First-principles data

Sc₃InO₆ (R3̄, #148)
functional: r2SCAN
lowest q = 0 optical phonon frequency ν_opt (minus sign if imaginary): 113.7 cm^-1
average electronic part of the relative permittivity: 4.200
polarization-averaged long-wavelength refractive index: 2.050
extraordinary minus ordinary refractive index: -0.004

Ni2AuIn2 (P3m1)
functional: SCAN
remark: doubtful: it includes the strain energy of another functional's geometry
formation energy from the elements: -0.2 eV per atom

Ca₃SnF₂ (Cmcm, #63)
functional: r2SCAN
lowest q = 0 optical phonon frequency ν_opt (minus sign if imaginary): 51.03 cm^-1

TaRu₃Al₂ (P4/mmm, #123)
functional: PBEsol
volume: 14 Å³/atom

LiMgAuSe₂ (Pccm, #49)
functional: DD-RSH-CAM
calculated band gap: 3.5 eV

Ca3CdO4 (Pm-3m)
functional: vdW-DF
formation energy from the elements: -2.8 eV per atom

GdInAl₃ (I4mm, #107)
functional: HSE03
remark: not the ground state
volume: 22 Å³/atom

Cs₂KZrOBr₅ (I4mm, #107)
functional: r2SCAN
remark: without LO-TO splitting
maximum zone-center phonon frequency (no LO-TO splitting): 838 cm^-1

copper nickel tin sulfide (Cu₂NiSnS₄) (I4̄, #82)
functional: r2SCAN
D_calc: 4.712 g cm⁻³
mean NN distance: 2.280 Å
lattice parameter along the a axis: 5.370 Å
c: 10.58 Å
average of the 4 shortest interatomic distances from the Ni site: 2.243 Å

theta-aluminum oxide (C2/m, #12), external pressure of 4.5 GPa
functional: PBEsol
lowest q = 0 optical phonon frequency ν_opt (minus sign if imaginary): 185.0 cm^-1
average κ_L at room temperature: 39.82 W/m·K
lattice thermal conductivity (κ_xx + κ_yy + κ_zz)/3 at room temperature with one isotope per element: 39.89 W/m·K
lab value: Al2O3 (sapphire (α), R-3c) at ambient pressure: thermal conductivity = 30 W/(m K) (300 K)

BeZn₄S₃Te₂ (R3m, #160), under biaxial strain of -1% in the (101̄0) plane
functional: PBEsol
volume: 21 Å³/atom

Hf₂GeSiO₈ (C2/m, #12)
functional: AM05
harmonic mean of the directional hole effective masses: 1.718 m_0